DFT results

With PET-MAD-S 1.6 (machine-learned potential), we obtain for the Hf6PtSe2 (10-10) surface (space group No. 189) (film 12.8 angstroms in thickness) a surface energy of 1.20 J/m².
Calculations on MgCd3Te4 (space group Pm-3m) with hybrid DFT (HSE06) yield a computed energy gap of 0.00 eV.